L1₂-ordered Pt$_{3}$Ag, r2SCAN-optimized geometry / LAK + Boltzmann transport with a constant relaxation time (remark: the same calculation in r2SCAN missed its lab check on Hall coefficients for a constant mean free path) / initial slope dρ_H/dB of the ordinary Hall resistivity at 295 K (negative if electron-like): -2.08 ×10⁻¹⁰ m³/C
Mg2Rh [I4/mmm], r2SCAN structure / HSE06 + Boltzmann transport with a constant relaxation time (remark: the same calculation in r2SCAN missed its lab check on Hall coefficients for a constant mean free path) / ordinary low-field Hall coefficient R$_{H}$ for B ∥ a at 295 K (negative for electrons): -0.251 ×10⁻¹⁰ m³/C / R$_{H}$ (ordinary, B → 0, B ∥ c, T = 295 K, negative if electron-like): 1.98 ×10⁻¹⁰ m³/C / ordinary R$_{H}$ at 295 K (low-field limit, directional average, negative if electron-like): 0.494 ×10⁻¹⁰ m³/C
Mg$_{2}$Ru$_{5}$B$_{4}$ [Pbam, no. 55], r2SCAN-optimized geometry with lattice parameters c < a < b / r²SCAN + SOC + Boltzmann transport with a constant mean free path (remark: the same calculation in r2SCAN missed its lab check; a component's sign depends on the scattering that is assumed; so anisotropic that a polycrystal's value can lie far from the mean) / ordinary low-field Hall coefficient R$_{H}$ for B ∥ a at 295 K (negative for electrons): 3.05 ×10⁻¹⁰ m³/C / normal Hall coefficient at 295 K (low field along b, negative for n-type conduction): 4.59 ×10⁻¹⁰ m³/C / R$_{H}$ (ordinary, B → 0, B ∥ c, T = 295 K, negative if electron-like): -2.08 ×10⁻¹⁰ m³/C / ordinary R$_{H}$ at 295 K (low-field limit, directional average, negative if electron-like): 1.85 ×10⁻¹⁰ m³/C
Li2BaSi [Pmmn], r2SCAN structure, axes a < c < b / HSE06 + Boltzmann transport with a constant mean free path (remark: the same calculation in r2SCAN missed its lab check; its Fermi surface is small, so slight doping could change this greatly; the mean Hall coefficient's sign depends on the scattering that is assumed; so anisotropic that a polycrystal's value can lie far from the mean) / ordinary low-field Hall coefficient R$_{H}$ for B ∥ a at 295 K (negative for electrons): -207 ×10⁻¹⁰ m³/C / normal Hall coefficient at 295 K (low field along b, negative for n-type conduction): -307 ×10⁻¹⁰ m³/C / R$_{H}$ (ordinary, B → 0, B ∥ c, T = 295 K, negative if electron-like): 667 ×10⁻¹⁰ m³/C / ordinary R$_{H}$ at 295 K (low-field limit, directional average, negative if electron-like): 50.9 ×10⁻¹⁰ m³/C
Chevrel-type CdMo$_{6}$Se$_{8}$, r2SCAN-optimized geometry / r²SCAN + SOC + Boltzmann transport with a constant relaxation time (remark: the same calculation in r2SCAN missed its lab check on Hall coefficients for a constant mean free path) / ordinary low-field Hall coefficient R$_{H}$ for B ∥ a at 295 K (negative for electrons): 17.7 ×10⁻¹⁰ m³/C / R$_{H}$ (ordinary, B → 0, B ∥ c, T = 295 K, negative if electron-like): 20.0 ×10⁻¹⁰ m³/C / ordinary R$_{H}$ at 295 K (low-field limit, directional average, negative if electron-like): 18.5 ×10⁻¹⁰ m³/C
LaCuSn [P6$_{3}$/mmc, no. 194], r2SCAN-optimized geometry / r²SCAN + SOC + Boltzmann transport with a constant mean free path (remark: the same calculation in r2SCAN missed its lab check; the mean Hall coefficient's sign depends on the scattering that is assumed; so anisotropic that a polycrystal's value can lie far from the mean) / ordinary low-field Hall coefficient R$_{H}$ for B ∥ a at 295 K (negative for electrons): -13.7 ×10⁻¹⁰ m³/C / R$_{H}$ (ordinary, B → 0, B ∥ c, T = 295 K, negative if electron-like): -3.11 ×10⁻¹⁰ m³/C / ordinary R$_{H}$ at 295 K (low-field limit, directional average, negative if electron-like): -10.2 ×10⁻¹⁰ m³/C
orthorhombic YPdAl, r²SCAN geometry, b < a < c setting / PBEsol + Boltzmann transport with a constant mean free path (remark: the same calculation in r2SCAN missed its lab check; a component's sign depends on the scattering that is assumed) / ordinary low-field Hall coefficient R$_{H}$ for B ∥ a at 295 K (negative for electrons): -1.08 ×10⁻¹⁰ m³/C / normal Hall coefficient at 295 K (low field along b, negative for n-type conduction): -4.31 ×10⁻¹⁰ m³/C / R$_{H}$ (ordinary, B → 0, B ∥ c, T = 295 K, negative if electron-like): 2.32 ×10⁻¹⁰ m³/C / ordinary R$_{H}$ at 295 K (low-field limit, directional average, negative if electron-like): -1.02 ×10⁻¹⁰ m³/C
ScRhSi$_{2}$ [Pnma, no. 62], r²SCAN geometry, b < a < c setting / r²SCAN + Boltzmann transport with a constant mean free path (remark: this method missed its lab check; may not be converged; the bands' parts of the mean Hall coefficient nearly cancel, so unequal scattering could change even its sign; so anisotropic that a polycrystal's value can lie far from the mean) / ordinary low-field Hall coefficient R$_{H}$ for B ∥ a at 295 K (negative for electrons): -9.11 ×10⁻¹⁰ m³/C / normal Hall coefficient at 295 K (low field along b, negative for n-type conduction): -1.08 ×10⁻¹⁰ m³/C / R$_{H}$ (ordinary, B → 0, B ∥ c, T = 295 K, negative if electron-like): 12.6 ×10⁻¹⁰ m³/C / ordinary R$_{H}$ at 295 K (low-field limit, directional average, negative if electron-like): 0.786 ×10⁻¹⁰ m³/C
Y$_{3}$NiAl$_{3}$Ge$_{2}$ [P-62m, no. 189], r2SCAN-optimized geometry / HSE06 + Boltzmann transport with a constant mean free path (remark: the same calculation in r2SCAN missed its lab check; a component's sign depends on the scattering that is assumed) / ordinary low-field Hall coefficient R$_{H}$ for B ∥ a at 295 K (negative for electrons): -0.166 ×10⁻¹⁰ m³/C / R$_{H}$ (ordinary, B → 0, B ∥ c, T = 295 K, negative if electron-like): -0.667 ×10⁻¹⁰ m³/C / ordinary R$_{H}$ at 295 K (low-field limit, directional average, negative if electron-like): -0.333 ×10⁻¹⁰ m³/C
B33 HfPt [Cmcm, no. 63], DFT-r2SCAN optimised structure, a$_{0}$ < c$_{0}$ < b$_{0}$ / r²SCAN + SOC + Boltzmann transport with a constant mean free path (remark: the same calculation in r2SCAN missed its lab check; the lattice has imaginary phonons at 295 K in one or more functionals) / ordinary low-field Hall coefficient R$_{H}$ for B ∥ a at 295 K (negative for electrons): -3.13 ×10⁻¹⁰ m³/C / normal Hall coefficient at 295 K (low field along b, negative for n-type conduction): -0.352 ×10⁻¹⁰ m³/C / R$_{H}$ (ordinary, B → 0, B ∥ c, T = 295 K, negative if electron-like): 1.06 ×10⁻¹⁰ m³/C / ordinary R$_{H}$ at 295 K (low-field limit, directional average, negative if electron-like): -0.806 ×10⁻¹⁰ m³/C
A15 Mo$_{3}$Ga, r2SCAN-optimized geometry / r²SCAN + Boltzmann transport with a constant relaxation time (remark: this method missed its lab check on Hall coefficients for a constant mean free path) / initial slope dρ_H/dB of the ordinary Hall resistivity at 295 K (negative if electron-like): -0.719 ×10⁻¹⁰ m³/C
CsCl-type ZrRu, r2SCAN-optimized geometry / PBEsol + Boltzmann transport with a constant mean free path (remark: the same calculation in r2SCAN missed its lab check) / initial slope dρ_H/dB of the ordinary Hall resistivity at 295 K (negative if electron-like): 1.85 ×10⁻¹⁰ m³/C
γ-Nb$_{4}$N$_{3}$, r2SCAN-optimized geometry / r²SCAN + SOC + Boltzmann transport with a constant mean free path (remark: the same calculation in r2SCAN missed its lab check; a component's sign depends on the scattering that is assumed) / ordinary low-field Hall coefficient R$_{H}$ for B ∥ a at 295 K (negative for electrons): 0.510 ×10⁻¹⁰ m³/C / R$_{H}$ (ordinary, B → 0, B ∥ c, T = 295 K, negative if electron-like): -0.084 ×10⁻¹⁰ m³/C / ordinary R$_{H}$ at 295 K (low-field limit, directional average, negative if electron-like): 0.312 ×10⁻¹⁰ m³/C
BaSn [Cmcm, no. 63], r2SCAN-optimized geometry with lattice parameters c < a < b / PBEsol + Boltzmann transport with a constant relaxation time (remark: the same calculation in r2SCAN missed its lab check on Hall coefficients for a constant mean free path; the mean Hall coefficient's sign depends on the scattering that is assumed; so anisotropic that a polycrystal's value can lie far from the mean) / ordinary low-field Hall coefficient R$_{H}$ for B ∥ a at 295 K (negative for electrons): 2.22 ×10⁻¹⁰ m³/C / normal Hall coefficient at 295 K (low field along b, negative for n-type conduction): 26.3 ×10⁻¹⁰ m³/C / R$_{H}$ (ordinary, B → 0, B ∥ c, T = 295 K, negative if electron-like): -12.3 ×10⁻¹⁰ m³/C / ordinary R$_{H}$ at 295 K (low-field limit, directional average, negative if electron-like): 5.42 ×10⁻¹⁰ m³/C
AuBe [P2$_{1}$3, no. 198], r2SCAN-optimized geometry / r²SCAN + SOC + Boltzmann transport with a constant relaxation time (remark: the same calculation in r2SCAN missed its lab check on Hall coefficients for a constant mean free path; the mean Hall coefficient's sign depends on the scattering that is assumed) / initial slope dρ_H/dB of the ordinary Hall resistivity at 295 K (negative if electron-like): -0.789 ×10⁻¹⁰ m³/C
Lu$_{2}$Ni$_{2}$In [Cmmm, no. 65], r2SCAN-optimized geometry with lattice parameters c < a < b / HSE06 + Boltzmann transport with a constant relaxation time (remark: the same calculation in r2SCAN missed its lab check on Hall coefficients for a constant mean free path; a component's sign depends on the scattering that is assumed; so anisotropic that a polycrystal's value can lie far from the mean) / ordinary low-field Hall coefficient R$_{H}$ for B ∥ a at 295 K (negative for electrons): -3.77 ×10⁻¹⁰ m³/C / normal Hall coefficient at 295 K (low field along b, negative for n-type conduction): -0.684 ×10⁻¹⁰ m³/C / R$_{H}$ (ordinary, B → 0, B ∥ c, T = 295 K, negative if electron-like): -0.924 ×10⁻¹⁰ m³/C / ordinary R$_{H}$ at 295 K (low-field limit, directional average, negative if electron-like): -1.79 ×10⁻¹⁰ m³/C